DFT results

Q: What does TASK give for interstitial O atom in the vicinity of the a-HfO2/a-In2O3 interface (1.7 Å into the amorphous HfO2 from interface 2, bonded to 2 In + 1 O at charge +2, bonded to 2 Hf + 1 In at charge -2) (remark: one site in one model; a metastable level in HSE06; the defect moves or rebonds away from this site; not converged with the cell's size; the same calculation in HSE06 missed its lab check)?
A: The (0/-1) charge transition level above the a-In2O3 VBM is 1.73 eV.